Computed values

r²SCAN with HSE06 band edges gives interstitial Si in Si2(CN2)N2 in Aea2 (remark: further charges may be stable) a zero phonon line (hole capture at charge -1) of 3.24 eV, a relaxation energy (hole capture at charge -1) of 0.94 eV, an emission peak if radiative (hole capture at charge -1) of 2.30 eV and an emission width at 300 K (hole capture at charge -1) of 0.67 eV.
r²SCAN with HSE06 band edges predicts that a Zr(Lu) center in CaLu2O4 in Pnma (Wyckoff position 4c at (0.08, 0.25, 0.89), growth conditions giving the defect its lowest formation energy) (remark: further charges may be stable) has a formation energy with Fermi level at valence band top (charge +1) of -4.25 eV, a formation energy with Fermi level at valence band top (charge 0) of 0.48 eV and a formation energy with Fermi level at valence band top (charge -1) of 5.91 eV.
r²SCAN+rVV10 gives BaLaCuSe3(001) in Pnma (Ba termination above Se, from the bulk band edges) an ionization potential of 3.0 eV.
HSE06 predicts that the (110) surface of CdSiAsP in I212121 (ending in P over CdSi, from the bulk band edges) has an electron affinity of 3.7 eV.
PBE0 gives Ti on Hf's site next to Y on Hf's site in monoclinic HfO2 in P21/c a transition level above valence band (0/-1) of 1.04 eV, a transition level above valence band (-1/-2) of 4.44 eV and a transition level above valence band (-2/-3) of 5.94 eV.
PBE0 predicts that C on B's site next to Mg on B's site in h-BN in P63/mmc has a transition level above valence band (+1/0) of 1.41 eV.
r2SCAN gives the (010) surface of NaNd2OsO6 in P21/c (ending in O over O and Nd) (remark: 4f moments left out) a moment within spheres of topmost atoms (Os) of 1.15 μB.
r²SCAN with HSE06 band edges predicts that a Si(Al) center in ordered Ga0.5Al0.5N in I-42d has a transition level above valence band (+1/0) of 4.18 eV and a transition level below conduction band (+1/0) of 0.05 eV.
r²SCAN with HSE06 band edges predicts that a V(Ba) center in Ba4Zr3O10 in I4/mmm (crystallographic site 4e, x/a = 0, y/b = 0, z/c = 0.3) (remark: further charges may be stable) has a zero phonon line (electron capture at charge -1) of 3.83 eV, a relaxation energy (electron capture at charge -1) of 1.29 eV, a mean phonon energy (electron capture at charge -1) of 47 meV, a lower bound on the Huang Rhys factor (electron capture at charge -1) of 27.4, a classical barrier to nonradiative capture (electron capture at charge -1) of 1.25 eV and an emission peak if radiative (electron capture at charge -1) of 2.54 eV.
HSE06 gives Cl on O's site in InVO4 in Cmcm (site 8f at 0 0.25 0.05) a transition level above valence band (+1/0) of 2.68 eV and a transition level below conduction band (+1/0) of 2.03 eV.
r2SCAN gives the dilute limit of Y doping in A15 Mo3Ge (remark: it replaces Mo; with a chemical potential of -0.16 eV for the replaced atom) a heat of solution from its element of 1.07 eV.
r2SCAN gives a substitutionally disordered alloy of ScSi0.267Ge0.733 in Cmcm an energy of formation of -0.9 eV per atom.